Computed values

Q: What does r2SCAN molecular dynamics give for one impact of a neutral 75 eV Ar atom on surface-fluorinated monoclinic HfO₂(1̄11) (F areal density 18.3 nm⁻²) (impinging along the normal 0.1 Å from the top atom (F), path 0.08 Å from F raised 1.8 Å above the top and 0.69 Å from Hf at the top, 0 K substrate, depth positive below the host's top atom, negative above) (remark: one trajectory, not a mean)?
A: The gain in potential energy (at 0.7 fs) is 0.00 eV, the gain in potential energy (at 4.1 fs) is 0.15 eV, the gain in potential energy (at 7.5 fs) is 2.16 eV, the gain in potential energy (at 11.1 fs) is 15.26 eV, the gain in potential energy (at 14.6 fs) is 32.49 eV and the gain in potential energy (at 16.5 fs) is 38.82 eV.